1. L12 Pt3Ag (space group Pm-3m), As substituting for Ag, 1 in 8: HISS density of electronic states g(E) within roughly 0.4 eV on either side of the Fermi level 0.590 states/eV per atom
2. Mg₂HfPb (space group P4/mmm): hybrid DFT (HSE06) calculated E_gap 0.00 eV
3. Ge2Si3C3 (space group Pm): r2SCAN+SOC density of electronic states g(E) within roughly 0.4 eV on either side of the Fermi level 0.173 states/eV per atom
4. Cu7Zn2, (10-10) film, about 12 Å thick, with Au for the outermost Cu: OFR2 WF 4.81 eV
5. Si₅CGe₄ (space group Cm), (010)-oriented surface, 7.5 Å slab: DFT (PBEsol) WF 4.47 eV
6. BaLaAuTe3 (space group Cmcm), neutral Te-on-Au antisite, 36-atom cell: DFT (r2SCAN) mean outward relaxation of the nearest neighbours around the defect 0.391 Å, maximum atomic displacement in the host lattice 0.982 Å
7. Nb₂ZrCr (space group Cmmm): DFT (PBEsol) calculated E_gap 0.00 eV
8. Ti2Al3 (space group I4/mmm): optB86b-vdW density of electronic states g(E) within roughly 0.2 eV on either side of the Fermi level 0.859 states/eV per atom
9. EuTiO₃Cl (space group C2/m), (110)-oriented surface, 10.7 Å slab: DFT (PBEsol) E_surf 0.73 J/m²
10. ordered Hf₀.₅Ti₀.₅N (space group Pmmn), (010)-oriented surface, 4.4 Å slab: DFT (r2SCAN) WF 2.70 eV
11. Zr3As2, (001) film, about 10 Å thick: HSEsol calculated E_gap 0.00 eV
12. CuCoAl (space group P6̄2m): DFT (PBEsol) heat of formation -0.14 eV atom⁻¹
13. MgAuSb, (110) slab, slab thickness of about 11 Å, surface indexed in the ordered cell: hybrid DFT (HSE06) calculated E_gap 0.00 eV
14. tetragonal spinel CuRh₂O₄, chlorine incorporated on the oxygen sublattice, site fraction 1/16: HISS net spin magnetization integrated over the cell 3 μ_B, highest spin magnetic moment among all atomic sites 0.810 μ_B
15. AlB2-type MgB₂ (space group P6/mmm), niobium incorporated on the magnesium sublattice, Nb doping level: 12.5%: PBEsol+SOC density of electronic states g(E) within roughly 0.4 eV on either side of the Fermi level 0.279 states/eV per atom
16. rock-salt ThC (space group Fm3̄m), (001)-oriented surface, 5.3 Å slab: DFT (PBEsol) E_surf 0.85 J/m²
17. Ba2SrUO6 (space group R-3), neutral Ba vacancy, 30-atom cell: DFT (PBEsol) net spin magnetization integrated over the cell 1.968 μ_B, highest spin magnetic moment among all atomic sites 0.172 μ_B
18. LaAgGa₂Al (space group I4̄m2): DFT (PBEsol) mean atomic volume 19.9 Å3/atom
19. TiSn₂TaSe₈ (space group P2/m): r2SCAN+rVV10 density of electronic states g(E) within roughly 0.4 eV on either side of the Fermi level 0.283 states/eV per atom
20. NaZn2AlSeS3 (space group Cm): DFT (r2SCAN) mean atomic volume 21.8 Å3/atom
21. LaCdInGaAl₄ (space group P4mm): hybrid DFT (HSE06) (remark: doubtful: it includes the strain energy of another functional's geometry) heat of formation -0.18 eV atom⁻¹
22. HfMoN₂ (space group Pnma): DFT (r2SCAN) cell parameter a 5.481 Å, b-axis lattice constant 3.026 Å, length of lattice vector c 10.46 Å, D_calc 11.59 g/cm3, ⟨d_NN⟩ 2.153 Å, minimum nearest-neighbour distance 2.108 Å
23. Hf3VN4 (space group Pm-3m): DFT (r2SCAN) (remark: not the ground state) net spin moment 0.32 μ_B/atom
24. RbNiInCl₆ (space group P312), (112̄0)-oriented surface, 9.5 Å slab: hybrid DFT (HSE06) E_surf 0.18 J/m²